Computed values

With ωB97M(2) with measured sublimation enthalpies, we obtain for the reaction Ru(C6H6)(tmm)(g) + 17/6 chd(g) → Ru(s) + 23/6 C6H6(g) + 2 C2H4(g) + 11/6 H2(g) (chd: 1,3-cyclohexadiene, tmm: trimethylenemethane) (remark: the same calculation in ωB97M-V missed its lab check) a 298 K reaction enthalpy of -1.33 eV.

With ωB97M(2) with measured sublimation enthalpies and rev-vdW-DF2's formation energy of the solid, we obtain for the reaction TiCl4(g) + 52/9 [Al(CH3)2Cl]2(g) + 13/2 H2(g) → Al3Ti(s) + 13/9 Al(CH3)3(g) + 52/9 Al(CH3)Cl2(g) + 4/3 AlCl3(g) + 13 CH4(g) (remark: the same calculation in ωB97M-V missed its lab check) a 298 K reaction enthalpy of -0.52 eV.

Calculations on the reaction WCl5(g) + 9/2 SiH4(g) → WSi2(s) + 5/2 SiCl2(g) + 9 H2(g) with ωB97M(2) with measured sublimation enthalpies and rev-vdW-DF2's formation energy of the solid (remark: the same calculation in ωB97M-V missed its lab check) yield a 298 K reaction enthalpy of -1.16 eV.

With CCSD(T) with measured sublimation enthalpies, we obtain for the reaction MoHCp(CO)3(g) + 10/3 O3(g) → Mo(s) + 5 CO2(g) + 3 CO(g) + 3 H2(g) a 298 K reaction enthalpy of -25.48 eV.

Calculations on the reaction Rh(CH2CHCH2)(CO)2(g) + 2 N2O(g) → Rh(s) + CO2(g) + C2H2(g) + 2 CO(g) + 3/2 H2(g) + 2 N2(g) with CCSD(T) with measured sublimation enthalpies yield a 298 K reaction enthalpy of -3.71 eV.

With ωB97M-V with measured sublimation enthalpies, we obtain for the reaction Ir(EtCp)(chd)(g) + 3/16 chd(g) → Ir(s) + cyclo[C(CHCH3)CHCHCHCH](g) + C6H6(g) + 9/8 CH4(g) (chd: 1,3-cyclohexadiene) (remark: this method missed its lab check) a 298 K reaction enthalpy of -0.37 eV.

With CCSD(T) with measured sublimation enthalpies and rev-vdW-DF2's formation energy of the solid, we obtain for the reaction Ru(CO)4(g) + 3 [AlH(CH3)2]2(g) → RuAl6(s) + 4 CO(g) + 3 H2(g) + 12 CH3(g) a 298 K reaction enthalpy of 20.50 eV.

Calculations on the reaction MoI4(g) + 3 SiH4(g) → MoSi2(s) + SiI4(g) + 6 H2(g) with CCSD(T) with measured sublimation enthalpies and rev-vdW-DF2's formation energy of the solid yield a 298 K reaction enthalpy of -4.49 eV.

Calculations on the reaction 3/2 [RhCl3]2(g) + 7 SiH4(g) → Rh3Si4(s) + 3 SiHCl3(g) + 25/2 H2(g) with ωB97M(2) with measured sublimation enthalpies and rev-vdW-DF2's formation energy of the solid (remark: the same calculation in ωB97M-V missed its lab check) yield a 298 K reaction enthalpy of -19.59 eV.

With ωB97M(2) with measured sublimation enthalpies and rev-vdW-DF2's formation energy of the solid, we obtain for the reaction Nb(CH3)3Cl2(g) + 3 SiH4(g) → NbSi2(s) + SiCl2(g) + 9/2 H2(g) + 3 CH4(g) (remark: the same calculation in ωB97M-V missed its lab check) a 298 K reaction enthalpy of -3.82 eV.

Calculations on the reaction Ni(tmeda)Cl2(g) + 3 SiH3N(CH3)2(g) → NiSi2(s) + tmeda(g) + 3 HN(CH3)2(g) + SiCl2(g) + 3 H2(g) (tmeda: tetramethylethylenediamine) with ωB97M-V with measured sublimation enthalpies and rev-vdW-DF2's formation energy of the solid (remark: this method missed its lab check) yield a 298 K reaction enthalpy of 0.69 eV.